{"formula": "cubic InAs (indium(III) arsenide)", "sg": "F-43m, no. 216", "case": "in tension along [100], other stresses relaxed", "xc": "r2SCAN meta-GGA", "transverse strain along [010] at 1% tensile strain [%]": -0.4, "transverse strain along [010] at 2.5% tensile strain [%]": -0.9, "transverse strain along [010] at 5% tensile strain [%]": -1.6, "transverse strain along [010] at 7.5% tensile strain [%]": -2.4, "transverse strain along [010] at 10% tensile strain [%]": -3.1, "transverse strain along [010] at 12.5% tensile strain [%]": -3.7}
{"formula": "trigonal SiO₂ (silicon dioxide)", "sg": "P3₁21, no. 152", "case": "α-quartz structure, in compression along [0001], other stresses relaxed", "xc": "r2SCAN meta-GGA", "lateral strain ε_lat normal to the plane containing the load axis and [2-1-10] at 0.8% longitudinal compressive strain [%]": 0.1, "lateral strain ε_lat normal to the plane containing the load axis and [2-1-10] at 2% longitudinal compressive strain [%]": 0.3, "lateral strain ε_lat normal to the plane containing the load axis and [2-1-10] at 4% longitudinal compressive strain [%]": 0.7, "lateral strain ε_lat normal to the plane containing the load axis and [2-1-10] at 6% longitudinal compressive strain [%]": 1.3, "lateral strain ε_lat normal to the plane containing the load axis and [2-1-10] at 8% longitudinal compressive strain [%]": 2.1, "lateral strain ε_lat normal to the plane containing the load axis and [2-1-10] at 10% longitudinal compressive strain [%]": 3.0}
{"formula": "rhombohedral LiNbO₃ (LN)", "sg": "R3c, no. 161", "case": "LiNbO3-type structure, in tension along [10-1-1], other stresses relaxed", "xc": "r2SCAN meta-GGA", "transverse strain along [-12-10] at 11.2% tensile strain [%]": -1.8, "transverse strain along [-12-10] at 12.5% tensile strain [%]": -1.7}
{"formula": "hexagonal Ru (ruthenium metal)", "sg": "P6₃/mmc, no. 194", "case": "under a constant hydrostatic pressure of 4 GPa, in tension along [0001], other stresses relaxed, stress and strain counted from the hydrostatic state", "xc": "r2SCAN meta-GGA", "remark": "past the first instability in r2SCAN", "lateral strain normal to both the tensile axis and [2-1-10] at 10% elongation [%]": -1.7, "lateral strain normal to both the tensile axis and [2-1-10] at 12.5% elongation [%]": -2.0, "lateral strain normal to both the tensile axis and [2-1-10] at 15% elongation [%]": -2.4, "lateral strain normal to both the tensile axis and [2-1-10] at 17.5% elongation [%]": -2.9, "lateral strain normal to both the tensile axis and [2-1-10] at 20% elongation [%]": -3.3, "lateral strain normal to both the tensile axis and [2-1-10] at 22.5% elongation [%]": -3.7}
{"formula": "cubic Rh (metallic rhodium)", "sg": "Fm-3m, no. 225", "case": "in compression along [100], other stresses relaxed", "xc": "r2SCAN meta-GGA", "ε_trans along [010] at ε_axial = −0.8% [%]": 0.2, "ε_trans along [010] at ε_axial = −2% [%]": 0.6, "ε_trans along [010] at ε_axial = −4% [%]": 1.4, "ε_trans along [010] at ε_axial = −6% [%]": 2.2, "ε_trans along [010] at ε_axial = −8% [%]": 3.1, "ε_trans along [010] at ε_axial = −10% [%]": 4.1}
{"formula": "cubic GaAs (gallium(III) arsenide)", "sg": "F-43m, no. 216", "case": "in tension along [100], other stresses relaxed", "xc": "r2SCAN meta-GGA", "transverse strain along [010] at 30% tensile strain [%]": -5.0, "transverse strain along [010] at 32.5% tensile strain [%]": -5.5, "transverse strain along [010] at 35% tensile strain [%]": -6.2}
{"formula": "cubic InP (indium(III) phosphide)", "sg": "F-43m, no. 216", "case": "in compression along [111], other stresses relaxed", "xc": "r2SCAN meta-GGA", "ε_trans along [1-10] at ε_axial = −23.1% [%]": 6.9, "ε_trans along [1-10] at ε_axial = −24% [%]": 7.2, "ε_trans along [1-10] at ε_axial = −26% [%]": 8.1}
{"formula": "MoSi2", "sg": "I4/mmm", "case": "C11b structure, in tension along [111], other stresses relaxed", "xc": "r2SCAN meta-GGA", "transverse strain along [1-10] at 1% tensile strain [%]": -0.2, "transverse strain along [1-10] at 2.5% tensile strain [%]": -0.4, "transverse strain along [1-10] at 5% tensile strain [%]": -0.8, "transverse strain along [1-10] at 7.5% tensile strain [%]": -1.1, "transverse strain along [1-10] at 10% tensile strain [%]": -1.5}
{"formula": "cubic RuAl (ruthenium aluminide)", "sg": "Pm-3m, no. 221", "case": "in compression along [111], other stresses relaxed", "xc": "r2SCAN meta-GGA", "remark": "past the first instability in r2SCAN", "ε_trans along [1-10] at ε_axial = −24% [%]": 7.5, "ε_trans along [1-10] at ε_axial = −26% [%]": 8.3, "ε_trans along [1-10] at ε_axial = −28% [%]": 9.1, "ε_trans along [1-10] at ε_axial = −30% [%]": 9.9}
{"formula": "Ga2O3", "sg": "C2/m", "case": "β-gallia-type structure, axes b < c < a, β = 104°, in tension along [100], other stresses relaxed", "xc": "r2SCAN meta-GGA", "transverse strain along [010] at 1% tensile strain [%]": -0.3, "transverse strain along [010] at 2.5% tensile strain [%]": -0.7, "transverse strain along [010] at 5% tensile strain [%]": -1.4, "transverse strain along [010] at 7.5% tensile strain [%]": -2.0, "transverse strain along [010] at 8.8% tensile strain [%]": -2.3, "transverse strain along [010] at 10% tensile strain [%]": -2.6}
{"formula": "cubic Al (aluminum)", "sg": "Fm-3m, no. 225", "case": "under a constant hydrostatic pressure of 4 GPa, in tension along [111], other stresses relaxed, stress and strain counted from the hydrostatic state", "xc": "r2SCAN meta-GGA", "transverse strain along [1-10] at 15% tensile strain [%]": -2.6}
{"formula": "cubic CdTe (cadmium telluride)", "sg": "F-43m, no. 216", "case": "in tension along [111], other stresses relaxed", "xc": "r2SCAN meta-GGA", "lateral strain normal to both the tensile axis and [1-10] at 1% elongation [%]": -0.3, "lateral strain normal to both the tensile axis and [1-10] at 2.5% elongation [%]": -0.7, "lateral strain normal to both the tensile axis and [1-10] at 5% elongation [%]": -1.3, "lateral strain normal to both the tensile axis and [1-10] at 7.5% elongation [%]": -1.9, "lateral strain normal to both the tensile axis and [1-10] at 10% elongation [%]": -2.4, "lateral strain normal to both the tensile axis and [1-10] at 12.5% elongation [%]": -2.8}
{"formula": "hexagonal AlN (aluminum nitride)", "sg": "P6₃mc, no. 186", "case": "wurtzite structure, in tension along [10-10], other stresses relaxed", "xc": "r2SCAN meta-GGA", "lateral strain normal to both the tensile axis and [-12-10] at 1% elongation [%]": -0.2, "lateral strain normal to both the tensile axis and [-12-10] at 2.5% elongation [%]": -0.5, "lateral strain normal to both the tensile axis and [-12-10] at 5% elongation [%]": -1.2, "lateral strain normal to both the tensile axis and [-12-10] at 7.5% elongation [%]": -1.9, "lateral strain normal to both the tensile axis and [-12-10] at 10% elongation [%]": -2.8, "lateral strain normal to both the tensile axis and [-12-10] at 12.5% elongation [%]": -3.8}
{"formula": "cubic Mo (molybdenum)", "sg": "Im-3m, no. 229", "case": "under a constant hydrostatic pressure of 8 GPa, in tension along [111], other stresses relaxed, stress and strain counted from the hydrostatic state", "xc": "r2SCAN meta-GGA", "transverse strain along [1-10] at 15% tensile strain [%]": -4.4, "transverse strain along [1-10] at 17.5% tensile strain [%]": -5.0, "transverse strain along [1-10] at 20% tensile strain [%]": -5.5, "transverse strain along [1-10] at 22.5% tensile strain [%]": -6.1, "transverse strain along [1-10] at 25% tensile strain [%]": -6.8, "transverse strain along [1-10] at 27.5% tensile strain [%]": -7.5}
{"formula": "hexagonal TaN (tantalum mononitride)", "sg": "P-6m2, no. 187", "case": "WC-type structure, in compression along [0001], other stresses relaxed", "xc": "r2SCAN meta-GGA", "ε_trans along [2-1-10] at ε_axial = −12% [%]": 2.6, "ε_trans along [2-1-10] at ε_axial = −14% [%]": 3.2, "ε_trans along [2-1-10] at ε_axial = −16% [%]": 3.8, "ε_trans along [2-1-10] at ε_axial = −18% [%]": 4.5, "ε_trans along [2-1-10] at ε_axial = −20% [%]": 5.3}
{"formula": "cubic BN (boron nitride)", "sg": "F-43m, no. 216", "case": "in tension along [110], other stresses relaxed", "xc": "r2SCAN meta-GGA", "remark": "past the first instability in r2SCAN", "lateral strain normal to both the tensile axis and [001] at 15% elongation [%]": -0.2, "lateral strain normal to both the tensile axis and [001] at 17.5% elongation [%]": -0.3, "lateral strain normal to both the tensile axis and [001] at 20% elongation [%]": -0.3, "lateral strain normal to both the tensile axis and [001] at 22.5% elongation [%]": -0.4, "lateral strain normal to both the tensile axis and [001] at 25% elongation [%]": -0.5, "lateral strain normal to both the tensile axis and [001] at 27.5% elongation [%]": -0.5}